{"compound": "Bi2Pd3Te2", "space_group": "C2/m", "system": "(001) facet", "method": "DFT (r2SCAN)", "work function [eV]": 4.6}
{"compound": "Zr9C4O2", "space_group": "C2/m", "system": "(10-2) facet", "method": "DFT (r2SCAN)", "work function [eV]": 3.1}